Computed values

- 4H-SiC, complex of a vacancy on the silicon sublattice and a gallium atom occupying a silicon lattice site, Si_h–Si_k site pair, M(q = -2) = 3 μ_B, M(q = -3) = 2 μ_B: DD-r²SCAN (remark: the spin is unsure; the pair isn't bound at some charges; from an extrapolated curve; such barriers missed their lab check, and real ones can be far lower) classical electron-capture energy barrier from the crossing of the configuration-coordinate curves, initial charge -2 0.09 eV